| Crystal | Space group | Method | Result |
|---|---|---|---|
| AcS3 | No. 176 | DFT (LDA) | TD-DFT optical penetration depth δ_p at λ = 30.4 nm 168.6 nm; TD-DFT optical penetration depth δ_p at λ = 58.4 nm 14.0 nm; 30.4 nm reflectivity calculated with time-dependent DFT 0.24 %; 58.4 nm reflectivity calculated with time-dependent DFT 4.6 %; ratio of the absorption depth at 30.4 nm to that at 58.4 nm 12.1 |
| CoRuS4 | P21/c | DFT (LDA) | TD-DFT optical penetration depth δ_p at λ = 30.4 nm 43.0 nm; TD-DFT optical penetration depth δ_p at λ = 58.4 nm 7.3 nm; 30.4 nm reflectivity calculated with time-dependent DFT 0.61 %; 58.4 nm reflectivity calculated with time-dependent DFT 31.5 %; ratio of the absorption depth at 30.4 nm to that at 58.4 nm 5.9 |
| MgCs2SiCl6 | No. 225 | DFT (LDA) | TD-DFT optical penetration depth δ_p at λ = 30.4 nm 158.8 nm; TD-DFT optical penetration depth δ_p at λ = 58.4 nm 11.1 nm; 30.4 nm reflectivity calculated with time-dependent DFT 0.37 %; 58.4 nm reflectivity calculated with time-dependent DFT 13.3 %; ratio of the absorption depth at 30.4 nm to that at 58.4 nm 14.3 |
| LiNbO3-type MgSiO3 | - | DFT-r2SCAN | TD-DFT optical penetration depth δ_p at λ = 30.4 nm 21.6 nm; TD-DFT optical penetration depth δ_p at λ = 58.4 nm 5.1 nm; 30.4 nm reflectivity calculated with time-dependent DFT 1.3 %; 58.4 nm reflectivity calculated with time-dependent DFT 25.3 % |
| Ir6Mo2B | No. 164 | DFT-r2SCAN | TD-DFT optical penetration depth δ_p at λ = 30.4 nm 9.1 nm; TD-DFT optical penetration depth δ_p at λ = 58.4 nm 3.9 nm; 30.4 nm reflectivity calculated with time-dependent DFT 2.59 %; 58.4 nm reflectivity calculated with time-dependent DFT 36.6 % |
| ReWC | No. 156 | DFT-r2SCAN | TD-DFT optical penetration depth δ_p at λ = 30.4 nm 21.6 nm; TD-DFT optical penetration depth δ_p at λ = 58.4 nm 5.2 nm; 30.4 nm reflectivity calculated with time-dependent DFT 0.35 %; 58.4 nm reflectivity calculated with time-dependent DFT 32.8 % |
| Ru3HfB | No. 221 | DFT-r2SCAN | TD-DFT optical penetration depth δ_p at λ = 30.4 nm 9.7 nm; TD-DFT optical penetration depth δ_p at λ = 58.4 nm 5.5 nm; 30.4 nm reflectivity calculated with time-dependent DFT 2.78 %; 58.4 nm reflectivity calculated with time-dependent DFT 31.3 % |
| TaHfN2 | No. 194 | DFT (LDA) | TD-DFT optical penetration depth δ_p at λ = 30.4 nm 5.8 nm; TD-DFT optical penetration depth δ_p at λ = 58.4 nm 6.3 nm; 30.4 nm reflectivity calculated with time-dependent DFT 4.07 %; 58.4 nm reflectivity calculated with time-dependent DFT 17.9 % |
| BaBe2S3 | Cmcm | DFT (LDA) | TD-DFT optical penetration depth δ_p at λ = 30.4 nm 116.7 nm; TD-DFT optical penetration depth δ_p at λ = 58.4 nm 9.0 nm; 30.4 nm reflectivity calculated with time-dependent DFT 0.43 %; 58.4 nm reflectivity calculated with time-dependent DFT 15.6 %; ratio of the absorption depth at 30.4 nm to that at 58.4 nm 12.9 |
| SrHCl | No. 129 | DFT (LDA) | TD-DFT optical penetration depth δ_p at λ = 30.4 nm 42.2 nm; TD-DFT optical penetration depth δ_p at λ = 58.4 nm 11.4 nm; 30.4 nm reflectivity calculated with time-dependent DFT 0.86 %; 58.4 nm reflectivity calculated with time-dependent DFT 4.2 %; ratio of the absorption depth at 30.4 nm to that at 58.4 nm 3.7 |
| ZrTiCH | No. 156 | DFT-r2SCAN | TD-DFT optical penetration depth δ_p at λ = 30.4 nm 7.7 nm; TD-DFT optical penetration depth δ_p at λ = 58.4 nm 15.7 nm; 30.4 nm reflectivity calculated with time-dependent DFT 3.3 %; 58.4 nm reflectivity calculated with time-dependent DFT 9.7 % |
| Rb2SeCl6 | No. 225 | DFT (LDA) | TD-DFT optical penetration depth δ_p at λ = 30.4 nm 98.6 nm; TD-DFT optical penetration depth δ_p at λ = 58.4 nm 8.1 nm; 30.4 nm reflectivity calculated with time-dependent DFT 0.50 %; 58.4 nm reflectivity calculated with time-dependent DFT 15.2 %; ratio of the absorption depth at 30.4 nm to that at 58.4 nm 12.2 |
| PtMoV | No. 123 | DFT (LDA) | TD-DFT optical penetration depth δ_p at λ = 30.4 nm 7.8 nm; TD-DFT optical penetration depth δ_p at λ = 58.4 nm 5.7 nm; 30.4 nm reflectivity calculated with time-dependent DFT 2.46 %; 58.4 nm reflectivity calculated with time-dependent DFT 22.6 % |
| AlRu2Sc | No. 123 | DFT-r2SCAN | TD-DFT optical penetration depth δ_p at λ = 30.4 nm 13.4 nm; TD-DFT optical penetration depth δ_p at λ = 58.4 nm 8.5 nm; 30.4 nm reflectivity calculated with time-dependent DFT 1.59 %; 58.4 nm reflectivity calculated with time-dependent DFT 14.4 % |
| GdP5 | No. 11 | DFT (LDA) | TD-DFT optical penetration depth δ_p at λ = 30.4 nm 54.4 nm; TD-DFT optical penetration depth δ_p at λ = 58.4 nm 27.3 nm; 30.4 nm reflectivity calculated with time-dependent DFT 0.45 %; 58.4 nm reflectivity calculated with time-dependent DFT 5.7 %; ratio of the absorption depth at 30.4 nm to that at 58.4 nm 2.0 |
| V2CP MAX phase | P63/mmc | DFT (LDA) | TD-DFT optical penetration depth δ_p at λ = 30.4 nm 18.2 nm; TD-DFT optical penetration depth δ_p at λ = 58.4 nm 8.0 nm; 30.4 nm reflectivity calculated with time-dependent DFT 0.46 %; 58.4 nm reflectivity calculated with time-dependent DFT 36.0 % |
| BaP4S | No. 11 | DFT (LDA) | TD-DFT optical penetration depth δ_p at λ = 30.4 nm 140.6 nm; TD-DFT optical penetration depth δ_p at λ = 58.4 nm 14.0 nm; 30.4 nm reflectivity calculated with time-dependent DFT 0.32 %; 58.4 nm reflectivity calculated with time-dependent DFT 9.5 %; ratio of the absorption depth at 30.4 nm to that at 58.4 nm 10.0 |
| Pt2Ir2B | No. 156 | DFT (LDA) | TD-DFT optical penetration depth δ_p at λ = 30.4 nm 11.4 nm; TD-DFT optical penetration depth δ_p at λ = 58.4 nm 4.0 nm; 30.4 nm reflectivity calculated with time-dependent DFT 2.72 %; 58.4 nm reflectivity calculated with time-dependent DFT 31.3 % |
| MgHfN2 | R-3m | DFT (LDA) | TD-DFT optical penetration depth δ_p at λ = 30.4 nm 13.9 nm; TD-DFT optical penetration depth δ_p at λ = 58.4 nm 11.3 nm; 30.4 nm reflectivity calculated with time-dependent DFT 0.82 %; 58.4 nm reflectivity calculated with time-dependent DFT 13.1 % |
| Li2ThCl6 | C2/m | DFT (LDA) | TD-DFT optical penetration depth δ_p at λ = 30.4 nm 106.7 nm; TD-DFT optical penetration depth δ_p at λ = 58.4 nm 10.9 nm; 30.4 nm reflectivity calculated with time-dependent DFT 0.39 %; 58.4 nm reflectivity calculated with time-dependent DFT 6.5 %; ratio of the absorption depth at 30.4 nm to that at 58.4 nm 9.8 |
| BaLiCl3 | No. 221 | DFT-r2SCAN | TD-DFT optical penetration depth δ_p at λ = 30.4 nm 100.7 nm; TD-DFT optical penetration depth δ_p at λ = 58.4 nm 6.4 nm; 30.4 nm reflectivity calculated with time-dependent DFT 0.56 %; 58.4 nm reflectivity calculated with time-dependent DFT 19.8 %; ratio of the absorption depth at 30.4 nm to that at 58.4 nm 15.8 |
| IrTc3Si4 | No. 146 | DFT (LDA) | TD-DFT optical penetration depth δ_p at λ = 30.4 nm 17.8 nm; TD-DFT optical penetration depth δ_p at λ = 58.4 nm 8.1 nm; 30.4 nm reflectivity calculated with time-dependent DFT 0.67 %; 58.4 nm reflectivity calculated with time-dependent DFT 34.4 % |
| RhTaSi | No. 62 | DFT (LDA) | TD-DFT optical penetration depth δ_p at λ = 30.4 nm 9.4 nm; TD-DFT optical penetration depth δ_p at λ = 58.4 nm 8.4 nm; 30.4 nm reflectivity calculated with time-dependent DFT 1.79 %; 58.4 nm reflectivity calculated with time-dependent DFT 27.5 % |
| MgBaS4 | No. 14 | DFT (LDA) | TD-DFT optical penetration depth δ_p at λ = 30.4 nm 142.7 nm; TD-DFT optical penetration depth δ_p at λ = 58.4 nm 10.5 nm; 30.4 nm reflectivity calculated with time-dependent DFT 0.33 %; 58.4 nm reflectivity calculated with time-dependent DFT 11.6 %; ratio of the absorption depth at 30.4 nm to that at 58.4 nm 13.6 |